Relaxed structures from a DFT study of C6H6 adsorbed on Rh(100)

They can include metastable forms and reference structures, such as a clean host or a free molecule. Learned potentials proposed many of the starting structures, and made any amorphous part.

A slab (C6H6Rh80), relaxed in rev-vdW-DF2 with the first 48 atoms held:
92
Lattice="10.7803 0 0 0 10.7803 0 0 0 22.5" pbc="T T F"
Rh 0 0 6
Rh 2.695 0 6
Rh 5.39 0 6
Rh 8.085 0 6
Rh 0 2.695 6
Rh 2.695 2.695 6
Rh 5.39 2.695 6
Rh 8.085 2.695 6
Rh 0 5.39 6
Rh 2.695 5.39 6
Rh 5.39 5.39 6
Rh 8.085 5.39 6
Rh 0 8.085 6
Rh 2.695 8.085 6
Rh 5.39 8.085 6
Rh 8.085 8.085 6
Rh 1.347 1.347 7.906
Rh 4.043 1.347 7.906
Rh 6.738 1.347 7.906
Rh 9.433 1.347 7.906
Rh 1.347 4.043 7.906
Rh 4.043 4.043 7.906
Rh 6.738 4.043 7.906
Rh 9.433 4.043 7.906
Rh 1.347 6.738 7.906
Rh 4.043 6.738 7.906
Rh 6.738 6.738 7.906
Rh 9.433 6.738 7.906
Rh 1.347 9.433 7.906
Rh 4.043 9.433 7.906
Rh 6.738 9.433 7.906
Rh 9.433 9.433 7.906
Rh 0 0 9.811
Rh 2.695 0 9.811
Rh 5.39 0 9.811
Rh 8.085 0 9.811
Rh 0 2.695 9.811
Rh 2.695 2.695 9.811
Rh 5.39 2.695 9.811
Rh 8.085 2.695 9.811
Rh 0 5.39 9.811
Rh 2.695 5.39 9.811
Rh 5.39 5.39 9.811
Rh 8.085 5.39 9.811
Rh 0 8.085 9.811
Rh 2.695 8.085 9.811
Rh 5.39 8.085 9.811
Rh 8.085 8.085 9.811
Rh 1.348 1.348 11.725
Rh 6.738 1.347 11.724
Rh 9.43 1.34 11.726
Rh 4.045 1.355 11.726
Rh 1.345 4.049 11.744
Rh 6.73 4.04 11.726
Rh 9.428 4.037 11.729
Rh 4.027 4.058 11.747
Rh 1.347 6.738 11.747
Rh 4.036 6.741 11.744
Rh 6.738 6.738 11.725
Rh 9.439 6.735 11.744
Rh 1.351 9.427 11.744
Rh 4.048 9.438 11.729
Rh 6.745 9.435 11.726
Rh 9.448 9.417 11.747
Rh 0 0.017 13.548
Rh 2.704 0.019 13.545
Rh 2.695 2.678 13.548
Rh 10.771 2.676 13.545
Rh 5.407 5.391 13.548
Rh 8.066 5.381 13.545
Rh 5.41 8.094 13.545
Rh 8.068 8.085 13.548
Rh 5.393 0.003 13.552
Rh 8.085 0 13.556
Rh 5.39 2.695 13.556
Rh 8.082 2.692 13.552
Rh 10.762 5.373 13.595
Rh 2.712 8.103 13.595
Rh 2.708 5.377 13.686
Rh 10.768 8.098 13.685
C 1.726 5.347 15.711
C 0.316 5.706 15.664
C 2.737 6.356 15.71
C 10.737 7.117 15.71
C 2.378 7.767 15.664
C 0.967 8.127 15.71
H 1.976 4.35 16.083
H 10.391 5.001 16.122
H 3.734 6.106 16.081
H 9.74 7.367 16.081
H 3.083 8.472 16.121
H 0.717 9.124 16.081

A slab (C6H6Rh80), relaxed in rev-vdW-DF2 with the first 48 atoms held:
92
Lattice="10.7803 0 0 0 10.7803 0 0 0 22.5" pbc="T T F"
Rh 0 0 6
Rh 2.695 0 6
Rh 5.39 0 6
Rh 8.085 0 6
Rh 0 2.695 6
Rh 2.695 2.695 6
Rh 5.39 2.695 6
Rh 8.085 2.695 6
Rh 0 5.39 6
Rh 2.695 5.39 6
Rh 5.39 5.39 6
Rh 8.085 5.39 6
Rh 0 8.085 6
Rh 2.695 8.085 6
Rh 5.39 8.085 6
Rh 8.085 8.085 6
Rh 1.347 1.347 7.906
Rh 4.043 1.347 7.906
Rh 6.738 1.347 7.906
Rh 9.433 1.347 7.906
Rh 1.347 4.043 7.906
Rh 4.043 4.043 7.906
Rh 6.738 4.043 7.906
Rh 9.433 4.043 7.906
Rh 1.347 6.738 7.906
Rh 4.043 6.738 7.906
Rh 6.738 6.738 7.906
Rh 9.433 6.738 7.906
Rh 1.347 9.433 7.906
Rh 4.043 9.433 7.906
Rh 6.738 9.433 7.906
Rh 9.433 9.433 7.906
Rh 0 0 9.811
Rh 2.695 0 9.811
Rh 5.39 0 9.811
Rh 8.085 0 9.811
Rh 0 2.695 9.811
Rh 2.695 2.695 9.811
Rh 5.39 2.695 9.811
Rh 8.085 2.695 9.811
Rh 0 5.39 9.811
Rh 2.695 5.39 9.811
Rh 5.39 5.39 9.811
Rh 8.085 5.39 9.811
Rh 0 8.085 9.811
Rh 2.695 8.085 9.811
Rh 5.39 8.085 9.811
Rh 8.085 8.085 9.811
Rh 1.363 1.332 11.747
Rh 4.046 1.341 11.745
Rh 6.743 1.353 11.729
Rh 9.44 1.35 11.726
Rh 1.345 4.035 11.726
Rh 4.043 4.043 11.725
Rh 9.433 4.043 11.724
Rh 6.741 4.05 11.726
Rh 1.343 6.733 11.729
Rh 4.039 6.744 11.745
Rh 9.425 6.735 11.726
Rh 6.722 6.753 11.747
Rh 1.354 9.43 11.744
Rh 4.043 9.433 11.747
Rh 6.731 9.436 11.744
Rh 9.433 9.433 11.726
Rh 8.105 0.009 13.545
Rh 10.763 0 13.548
Rh 2.695 2.713 13.548
Rh 5.399 2.715 13.545
Rh 2.686 5.37 13.545
Rh 5.39 5.372 13.548
Rh 8.102 8.085 13.548
Rh 10.761 8.076 13.545
Rh 5.409 0.016 13.596
Rh 0 2.695 13.556
Rh 8.088 2.698 13.552
Rh 8.085 5.39 13.556
Rh 10.777 5.387 13.552
Rh 2.676 8.069 13.596
Rh 2.681 0.013 13.686
Rh 5.404 8.073 13.686
C 3.694 0.049 15.709
C 4.391 8.036 15.71
C 2.988 8.424 15.665
C 5.425 9.021 15.712
C 2.66 9.844 15.712
C 5.096 10.441 15.665
H 5.815 0.35 16.122
H 3.466 1.054 16.072
H 4.618 7.03 16.072
H 2.269 7.735 16.122
H 6.413 8.749 16.092
H 1.672 10.116 16.092

A slab (C6H6Rh80), relaxed in rev-vdW-DF2 with the first 48 atoms held:
92
Lattice="10.7803 0 0 0 10.7803 0 0 0 22.5" pbc="T T F"
Rh 0 0 6
Rh 2.695 0 6
Rh 5.39 0 6
Rh 8.085 0 6
Rh 0 2.695 6
Rh 2.695 2.695 6
Rh 5.39 2.695 6
Rh 8.085 2.695 6
Rh 0 5.39 6
Rh 2.695 5.39 6
Rh 5.39 5.39 6
Rh 8.085 5.39 6
Rh 0 8.085 6
Rh 2.695 8.085 6
Rh 5.39 8.085 6
Rh 8.085 8.085 6
Rh 1.347 1.347 7.906
Rh 4.043 1.347 7.906
Rh 6.738 1.347 7.906
Rh 9.433 1.347 7.906
Rh 1.347 4.043 7.906
Rh 4.043 4.043 7.906
Rh 6.738 4.043 7.906
Rh 9.433 4.043 7.906
Rh 1.347 6.738 7.906
Rh 4.043 6.738 7.906
Rh 6.738 6.738 7.906
Rh 9.433 6.738 7.906
Rh 1.347 9.433 7.906
Rh 4.043 9.433 7.906
Rh 6.738 9.433 7.906
Rh 9.433 9.433 7.906
Rh 0 0 9.811
Rh 2.695 0 9.811
Rh 5.39 0 9.811
Rh 8.085 0 9.811
Rh 0 2.695 9.811
Rh 2.695 2.695 9.811
Rh 5.39 2.695 9.811
Rh 8.085 2.695 9.811
Rh 0 5.39 9.811
Rh 2.695 5.39 9.811
Rh 5.39 5.39 9.811
Rh 8.085 5.39 9.811
Rh 0 8.085 9.811
Rh 2.695 8.085 9.811
Rh 5.39 8.085 9.811
Rh 8.085 8.085 9.811
Rh 1.349 1.347 11.726
Rh 4.045 1.341 11.726
Rh 6.738 1.348 11.724
Rh 9.43 1.354 11.726
Rh 1.35 4.048 11.744
Rh 4.047 4.038 11.729
Rh 6.744 4.04 11.726
Rh 9.448 4.058 11.747
Rh 1.347 6.737 11.748
Rh 4.036 6.735 11.745
Rh 6.737 6.738 11.725
Rh 9.439 6.74 11.745
Rh 1.346 9.426 11.744
Rh 4.028 9.418 11.747
Rh 6.732 9.436 11.726
Rh 9.428 9.437 11.729
Rh 2.696 0.018 13.549
Rh 10.772 0.018 13.544
Rh 0 2.676 13.548
Rh 2.704 2.676 13.545
Rh 5.409 5.382 13.545
Rh 8.066 5.39 13.547
Rh 5.409 8.086 13.548
Rh 8.066 8.094 13.546
Rh 5.391 0 13.555
Rh 8.083 0.002 13.552
Rh 5.393 2.693 13.552
Rh 8.085 2.695 13.556
Rh 2.71 5.372 13.596
Rh 10.766 8.103 13.596
Rh 10.766 5.376 13.688
Rh 2.71 8.099 13.687
C 0.935 5.358 15.713
C 2.355 5.682 15.665
C 10.733 6.395 15.711
C 2.748 7.084 15.71
C 0.345 7.797 15.665
C 1.765 8.12 15.714
H 0.66 4.371 16.092
H 3.042 4.961 16.123
H 9.727 6.17 16.073
H 3.754 7.309 16.072
H 10.438 8.518 16.122
H 2.041 9.107 16.096
